crystal & system & functional & remark & height of the crossing point above the initial-state minimum in the configuration coordinate diagram, hole capture at q = +1 [eV] \\
\hline
monoclinic hafnium dioxide & complex of carbon substituting for oxygen and a vacancy on the oxygen sublattice, on O bonded to 4 Hf at 2.20 Å on average and O bonded to 3 Hf at 2.08 Å on average, magnetization 0 μB per cell at charge +2 and 1 μB per cell at charge +1, not the lowest-energy form at charge +2 & DD-r2SCAN & one charge is never the lowest (negative U); a lower electronic state was found; the carrier changes its orbital on the way; one vibration describes it poorly; the host also self-traps holes; such barriers missed their lab check, and real ones can be far lower & 0.21 \\